DFT results

BrClO$_{5}$Pb$_{3}$W (Cmcm), (010) biaxial strain, ε = -2% / DFT-r2SCAN / unit cell dimension a: 5.537 Å / lattice parameter b: 13.69 Å / c: 10.97 Å / ρ: 7.995 g cm⁻³ / mean NN distance: 2.233 Å / minimum distance from Br to its nearest neighbors: 3.078 Å
honeycomb IrNa$_{2}$O$_{3}$, (001) biaxial strain, ε = -4.5% / SevenNet-0 (machine-learned potential) / strain-induced change in total energy: 26.26 meV per atom / average in-plane normal stress (+ tensile, − compressive): -7.962 GPa